Simulation summary

## Sn2Cr (I4/mcm)
SevenNet-0 (machine-learned potential) results
formation enthalpy: 0.07 eV per atom

## Ti4AlGaC2 (P-6m2)
PET-OMat-S (machine-learned potential) results
formation enthalpy: -0.76 eV per atom

## Sn2CaBa3O9 (P-3m1)
vdW-DF-C09 results
remark: doubtful: it includes the strain energy of another functional's geometry
formation enthalpy: -2.42 eV per atom

## In3AsSb2 (P-3m1), P-3m1 order with 17% unlike pairs
hybrid DFT (HSE06) results
remark: doubtful: it includes the strain energy of another functional's geometry
formation enthalpy: -0.03 eV per atom

## CuOsSc2 (P4/mmm)
DFT-LDA results
formation enthalpy: -0.42 eV per atom

## AgLaPbS2Se (Cmcm)
hybrid DFT (HSE06) results
formation enthalpy: -1.17 eV per atom

## Nb3Pb2 (P4/mbm)
DFT (PBEsol) results
formation enthalpy: 0.45 eV per atom

## Al2MnGe (P63/mmc)
MACE-MPA-0 (machine-learned potential) results
formation enthalpy: -0.17 eV per atom

## Ga2Al3AsSb4 (Cm)
DFT (r2SCAN) results
formation enthalpy: -0.29 eV per atom

## ScS4 (P4/mcc)
DFT (r2SCAN) results
formation enthalpy: -0.90 eV per atom

## Hg3MgSTe3 (Pmm2)
DFT (r2SCAN) results
formation enthalpy: -0.45 eV per atom

## ScV2 (P6/mmm)
DFT (r2SCAN) results
formation enthalpy: 0.27 eV per atom